## Fe2 Ni1 Rh1 (#65)
r²SCAN+SOC results
magnetic anisotropy constant: 0.043 MJ/m³
magnetic anisotropy energy: 0.0045 meV per magnetic atom